First-principles data

Compound; Case; Method; Remark; Electric quadrupole coupling constant C_Q of the O-17 nucleus [MHz]
amorphous InGaZnO4 of low density (5.24 g/cm³); "O atom (bonded to 2 Ga and 1 Zn; 2.65 Å from the defect) at interstitial H (charge +1; as a hydroxyl; nearest metals Ga at 2.4 Å, Zn at 2.5 Å, Ga at 2.7 Å, Ga at 3.4 Å and Zn at 3.5 Å)"; HSE06 on r2SCAN geometries; "such values missed their lab check; a learned potential made the glass"; 6.03